rock-salt stannous telluride [Fm-3m], hydrogen in an interstitial position
functional: r²SCAN
ΔV_rel(H_i): 30.3 Å^3
net spin moment change of the simulation cell after inserting one hydrogen atom: 0.00 μ_B

gamma-Si3N4 [Fd-3m], interstitial H
functional: r²SCAN
remark: in a cell of 28 atoms
ΔV_rel(H_i): 2.5 Å^3

LiBeSnPN4 [Pc], hydrogen in an interstitial position
functional: r²SCAN
ΔV_rel(H_i): 8.8 Å^3
net spin moment change of the simulation cell after inserting one hydrogen atom: 0.99 μ_B

Cd2ZnBeTe4 [I-4], hydrogen in an interstitial position
functional: PBEsol
ΔV_rel(H_i): 1.4 Å^3
net spin moment change of the simulation cell after inserting one hydrogen atom: 0.00 μ_B

ZnInSbTe [Pmn21], hydrogen in an interstitial position
functional: r²SCAN+rVV10
ΔV_rel(H_i): 23.0 Å^3

W4Mo4Re3Si22 [C2/m], hydrogen in an interstitial position
functional: r²SCAN
ΔV_rel(H_i): 3.6 Å^3

MnFeAl3Si [Amm2], hydrogen in an interstitial position
functional: r²SCAN
ΔV_rel(H_i): 7.7 Å^3

Mg2SnGeN4 [I-4], hydrogen in an interstitial position
functional: r²SCAN
ΔV_rel(H_i): 8.9 Å^3
net spin moment change of the simulation cell after inserting one hydrogen atom: 0.00 μ_B

beta-iron disilicide, hydrogen in an interstitial position
functional: r²SCAN
ΔV_rel(H_i): 2.4 Å^3
net spin moment change of the simulation cell after inserting one hydrogen atom: 1 μ_B

Sc3Al5O12 [Ia-3d], hydrogen in an interstitial position
functional: r²SCAN
ΔV_rel(H_i): 5.2 Å^3
net spin moment change of the simulation cell after inserting one hydrogen atom: 0.44 μ_B

LiAlSnSiN4 [I-4], interstitial H
functional: r²SCAN
ΔV_rel(H_i): 9.1 Å^3
net spin moment change of the simulation cell after inserting one hydrogen atom: 0.00 μ_B

AlSi2P [R3m], interstitial H
functional: r²SCAN+rVV10
ΔV_rel(H_i): 6.3 Å^3
net spin moment change of the simulation cell after inserting one hydrogen atom: 0.00 μ_B

MgHfN2 [I41/amd], interstitial H
functional: r²SCAN
remark: in a cell of 24 atoms
ΔV_rel(H_i): 1.9 Å^3

BeGa2SnAs4 [I-42m], hydrogen in an interstitial position
functional: r²SCAN
ΔV_rel(H_i): 9.0 Å^3
net spin moment change of the simulation cell after inserting one hydrogen atom: 0.00 μ_B

RuOsSi2 [P21], hydrogen in an interstitial position
functional: r²SCAN
ΔV_rel(H_i): 3.2 Å^3
net spin moment change of the simulation cell after inserting one hydrogen atom: 0.99 μ_B

orthorhombic ZnSnN2 [Pna21], interstitial H
functional: r²SCAN
remark: in a cell of 16 atoms
ΔV_rel(H_i): 10.9 Å^3

Al2VO4 [P4122], interstitial H
functional: r²SCAN+U
ΔV_rel(H_i): 3.1 Å^3
net spin moment change of the simulation cell after inserting one hydrogen atom: 1 μ_B

LaGd5Al6O18 [P321], hydrogen in an interstitial position
functional: r²SCAN
ΔV_rel(H_i): 7.3 Å^3
net spin moment change of the simulation cell after inserting one hydrogen atom: -0.29 μ_B

AuZnGa [F-43m], hydrogen in an interstitial position
functional: r²SCAN
ΔV_rel(H_i): -31.5 Å^3
net spin moment change of the simulation cell after inserting one hydrogen atom: 0.00 μ_B

CdSnAsP [I212121], hydrogen in an interstitial position
functional: r²SCAN+rVV10
ΔV_rel(H_i): 17.2 Å^3
net spin moment change of the simulation cell after inserting one hydrogen atom: 0.00 μ_B

Ru4IrSi5 [R-3m], hydrogen in an interstitial position
functional: r²SCAN
ΔV_rel(H_i): 4.9 Å^3
net spin moment change of the simulation cell after inserting one hydrogen atom: 1.01 μ_B

TaRhGe [F-43m], hydrogen in an interstitial position
functional: r²SCAN
remark: in a cell of 12 atoms
ΔV_rel(H_i): 2.0 Å^3

MgMoN2 [P63/mmc], interstitial H
functional: r²SCAN
ΔV_rel(H_i): 4.3 Å^3
net spin moment change of the simulation cell after inserting one hydrogen atom: 0.00 μ_B

silver indium ditelluride [P-4m2], hydrogen in an interstitial position
functional: r²SCAN+rVV10
remark: in a cell of 8 atoms
ΔV_rel(H_i): 12.6 Å^3